Calculated properties

DFT-r2SCAN run on CuMoO4 (space group No. 2), at 300 K finished: κ_L ∥ a (within one 100 nm grain) = 2.9 W/(m·K), κ_L ∥ b (within one 100 nm grain) = 4.8 W/(m·K), lattice thermal conductivity κ_L of an individual 100 nm crystallite along the c axis = 3.8 W/(m·K)